Simulation summary

crystal; symmetry; system; functional; result
4H-ZnS; P63mc; -3% uniaxial strain along [1-100]; r²SCAN; "strain energy 5.343 meV per atom; uniaxial stress (+ tensile, − compressive) -2.872 GPa"
Co4Fe3Pt3; P3m1; -; PBEsol; "cell length a 2.631 Å; lattice constant c 20.78 Å; density ρ 13.18 g/cm³; avg. NN distance rNN 2.523 Å"